Calculated properties

single Nb adatom on bare CoSi2(111), ending in a Si-Co-Si trilayer, adsorption only, no surface reaction
functional: r2SCAN+rVV10
remark: this method missed its lab check
energy released on adsorbing a free atom from vacuum (positive if exothermic): 7.54 eV

α-cristobalite SiO2(101) surface with 4.9 single silanol groups/nm², reaction O-SiH2(NEt2)* + NH2 → O-SiH2(NEtCHMe)* + NH3 (hydrogen abstraction by a radical; following O-H* + SiH2(NEt2)2 → O-SiH2(NEt2)* + HNEt2; the grafted Si is bonded to one O of the surface), lateral cell size 1.63 nm²
functional: HSE06-D3(BJ)//r2SCAN+rVV10 with a ωB97M-V cluster correction
remark: not checked against measurements
binding energy of the reactant to the surface (negative if bound): -0.39 eV

indium dangling bond with two As neighbours and one O neighbour plus an added Cl atom, near an Al2O3/InAs(001) (In-terminated) interface, 0.5 Å into InAs from its cation-terminated (001) underside, which forms interface 2 with Al2O3
functional: r²SCAN
remark: one site in one model; a nearby site is lower; a lower state of another sort isn't counted; the site was built around H, so may be tight; a lower structure may be missing; includes a wider rearrangement of the stack; not checked against measurements
passivation reaction energy relative to Cl2 molecules, with the Fermi level at InAs midgap (negative if exothermic): -0.66 eV
HCl-based passivation reaction energy with 1/2 H2 by-product (negative if exothermic), Fermi energy at mid-gap of InAs: 0.31 eV

adsorbed AlH(CH3) on the Al/Sc-terminated (111) surface of Al3Sc at a cyclopentadienyl precoverage of 3.0 nm⁻², lateral cell area: 2.03 nm²
functional: r2SCAN+rVV10//rev-vdW-DF2
remark: the same calculation in rev-vdW-DF2 missed its lab check on clean surfaces; the surface itself rearranges; an adsorbed state may be short-lived; may include a further rebuilding of the surface; the clean surface's cell may differ in width
ΔE_ads relative to the clean surface (positive = weaker adsorption): 0.14 eV